We ran HISS on LiCo2Si (Fm-3m) (on the lattice of LiRh2Si) (remark: doubtful) and found that its wavenumber of the lowest-lying optical phonon at the Brillouin zone centre (negative if imaginary) is 191.8 cm⁻¹.
When MgAcGeBr (R-3m, #166) is calculated with rVV10, the wavenumber of the lowest-lying optical phonon at the Brillouin zone centre (negative if imaginary) is 34.85 cm⁻¹.
We ran M08-SO on Li5NBr2 (Immm, #71) and found that its calculated energy band gap is 4.87 eV.
When FrBiBr6 (R-3) (+1.5% biaxial strain in the (11-20) plane) is calculated with PET-MAD-S 1.6 (machine-learned potential), the total energy per atom referenced to zero strain is 0.570 meV/atom and the ⟨σ∥⟩ (tension positive) is 0.106 GPa.
When tantalum(V) oxide (Cmmm, #65) (shear strain of +4.5% between the [001] and [100] directions) is calculated with DSH, the calculated energy band gap is 4.63 eV. Measurements on unstrained Ta2O5 (phase not stated) find a band gap of 3.9 eV.
We ran revTPSS on Zr2Al (I4/mmm, #139) (in the Ti2Al lattice) and found that its DOS within ~0.2 eV of EF is 0.727 states/eV per atom and its average vF is 4.332 10⁵ m/s.
We ran AM05 on Cu2ZrSeS2 (Cm, #8) (remark: doubtful: it includes the strain energy of another functional's geometry) and found that its ΔEf is -0.81 eV atom⁻¹.
We ran PBEsol+D4 on H3SBr (R3m, #160) (-3% axial strain in the [1-100] direction) and found that its V/N is 14.3 Å³ per atom.